According to r2SCAN+rVV10//rev-vdW-DF2, CH$_{3}$CH$_{2}$O adsorbed on Ru(0001) precovered with 1.3 cod per nm² (1.59 nm² cell, cod: 1,5-cyclooctadiene) (remark: the same calculation in rev-vdW-DF2 missed its lab check on clean surfaces; the clean surface's cell may differ in width) has an adsorption energy relative to that on the clean surface (positive = destabilized) of 0.20 eV.
According to RPBE//rev-vdW-DF2, Ir(EtCp)(CO)2 adsorbed on Ir(111) precovered with 7.4 O per nm² (cell cross-section 1.61 nm^2) (remark: the same calculation in rev-vdW-DF2 missed its lab check on clean surfaces; an adsorbate's ring lies on the surface, and has nearly left its metal) has an adsorption energy relative to that on the clean surface (positive = destabilized) of 1.73 eV.
At the optB88-vdW//rev-vdW-DF2 level, chd adsorbed on Mo(110) precovered with 1.7 C6H6 per nm² (1.75 nm² cell, chd: 1,3-cyclohexadiene) (remark: the same calculation in rev-vdW-DF2 missed its lab check on clean surfaces; the clean surface's cell may differ in width) shows an adsorption energy relative to that on the clean surface (positive = destabilized) of 0.14 eV.
According to r2SCAN+rVV10//rev-vdW-DF2, H2O adsorbed on Rh(111) precovered with 1.9 acac per nm² (1.57 nm² cell, acac: acetylacetonate) (remark: the same calculation in rev-vdW-DF2 missed its lab check on clean surfaces; the slab's lower magnetic state isn't used; the clean surface's cell may differ in width) has an adsorption energy relative to that on the clean surface (positive = destabilized) of -0.32 eV.